First-principles data

Within HSE, the Y6CoCu5 (001) surface [Immm, orthorhombic] (14.4 Å film) is found to have a calculated E_gap of 0.00 eV. Substitutional Sc on the Zr site in ZrTiPd [P4/nmm, tetragonal] (1 in 8) was studied in GGA-PBEsol, where its density of states within about 0.4 eV of the Fermi energy equals 0.852 states/eV per atom. Within HSEsol, the (110) surface of MnAuAg [I4mm] (4.7 Å film) (remark: doubtful: it includes the strain energy of another functional's geometry) is found to have a surface formation energy of 1.08 J/m2. the MgPtAs (110) surface [F-43m, cubic] (6.4 Å film) was studied in PET-OMat-S (machine-learned potential), where its surface formation energy equals 0.85 J/m2. A neutral native S interstitial in HfTaSSe3 [P3m1, trigonal] (24-atom cell) was studied in HSE06+D3(BJ) (remark: doubtful: the average over energy may be far from the value at the Fermi level itself, and can even change the other way), where its density of states within about 0.4 eV of the Fermi energy equals 0.097 states/eV per atom. Within r²SCAN, substitutional Zn on the Cu site in orthorhombic Cu2GeSe3 (25% Zn) is found to have a density of states within about 0.4 eV of the Fermi energy of 0.149 states/eV per atom. A neutral Ga-on-Co antisite in CrCo2GaC [P4/mmm, tetragonal] (30-atom cell, from the pure elements) was studied in GGA-PBEsol, where its ΔE_f equals 1.60 eV. A (100) thin film of TiRhSi (about 12 Å thick) was studied in HSE, where its vacuum work function equals 3.34 eV. Within HSE, a neutral Cu interstitial in Pb6STe5 [P-1] (24-atom cell) is found to have a calculated max. energy gap near E_F of 0.953 eV and a calculated E_LUMO − E_HOMO of 0.000 eV. Within MACE-MPA-0 (machine-learned potential), Hf2FeCoNi5 [P-1] is found to have a bulk modulus B_0 of 174 GPa. Within PBEsol+SOC, substitutional Ca on the Ta site (site 2 of 2) in SrTa4O11 [P6322, hexagonal] (1 in 8) is found to have a calculated max. energy gap near E_F of 2.558 eV and a calculated E_LUMO − E_HOMO of 0.000 eV. Within HSE, fluorite-type HgF2 is found to have an a of 5.565 angstrom, a theoretical density of 9.193 g/cc, a mean NN distance of 2.410 angstrom and a separation of the closest pair of atoms of 2.410 angstrom. Measurements on HgF2 (Fm-3m) find a = 5.54 Å (fluorite type). Within HSEsol, Sr2ZnGa4Ge3 [P-4m2] is found to have a density of states within about 0.4 eV of the Fermi energy of 0.244 states/eV per atom. Within r²SCAN, Zr5GaCd2 [I4/mcm, tetragonal] is found to have a density of states within about 0.4 eV of the Fermi energy of 1.144 states/eV per atom. Within HSE, a neutral Ge-on-Sn antisite (next to 2 Ge and 2 Sn) in Sn3SiGe4 [Amm2] (32-atom cell) is found to have a density of states within about 0.4 eV of the Fermi energy of 0.042 states/eV per atom. A sheet of MoTe2 [P-6m2] (2 layers) was studied in HSE, where its average electron effective mass equals 0.46 m_0. Within GGA-PBEsol, a (101) film of Ca2ScPd3 (about 10 Å thick (on the ordered crystal's own axes), with Li for the outermost Ca) is found to have a vacuum work function of 3.67 eV. CdHg2SeTe2 [I-4m2, tetragonal] was studied in HISS, where its calculated max. energy gap near E_F equals 0.695 eV and its calculated E_LUMO − E_HOMO equals 0.695 eV. Within HSE, the Sc3Ir2Co (010) surface [Cmmm, orthorhombic] (6.7 Å film) is found to have a calculated E_gap of 0.00 eV. Ta4PdIr11 [Amm2, orthorhombic] (close pair) was studied in r2SCAN+SOC, where its density of states within about 0.4 eV of the Fermi energy equals 0.382 states/eV per atom. Within HSE, SrCa2Au [P4mm, tetragonal] is found to have a density of states within about 0.4 eV of the Fermi energy of 0.713 states/eV per atom. Within r2SCAN+D4, the Zn3Se2Te (010) surface [Cc, monoclinic] (6.1 Å film) is found to have a calculated E_gap of 2.31 eV. the CoNiCu3 (11-20) surface [R3m, rhombohedral] (7.4 Å film) was studied in r2SCAN+rVV10, where its density of states within about 0.2 eV of the Fermi energy equals 0.592 states/eV per atom, its DOS spin polarization near E_F equals -31.65 % and its maximum local spin moment equals 2.070 μB. Ti3Re8Al [P3m1] was studied in r²SCAN, where its V/N equals 16.0 A^3/atom.